{"compound": "beta-Ga₂O₃", "system": "P-for-Ga substitution, charge +2, at a 4-fold site of Ga, Cs symmetry", "method": "HSE06 at r2SCAN's lattice", "average distance between the defect P atom and 4 neighboring O atoms [Å]": 1.554}
{"compound": "alpha-quartz O₂Si", "space_group": "P3₂21", "system": "pair made of a Ge-for-Si substitution and a P-for-Si substitution, charge +1, C1 symmetry", "method": "PBEsol at r2SCAN's lattice", "average distance between the defect P atom and 4 neighboring O atoms [Å]": 1.542}
{"compound": "HfSiO4", "space_group": "I41/amd", "system": "Al on Si's site next to P on Si's site, charge 0, Cs symmetry", "method": "RPBE at r2SCAN's lattice", "average distance between the defect P atom and 4 neighboring O atoms [Å]": 1.549}
{"compound": "bixbyite In₂O₃", "space_group": "Ia3̄", "system": "P-for-In substitution, charge +2, C2 symmetry", "method": "PBEsol at r2SCAN's lattice", "average distance between the defect P atom and 4 neighboring O atoms [Å]": 1.585}
{"compound": "monoclinic HfO₂", "space_group": "P2₁/c", "system": "P-for-Hf substitution, charge +1, C1 symmetry", "method": "PBEsol at r2SCAN's lattice", "average distance between the defect P atom and 4 neighboring O atoms [Å]": 1.575}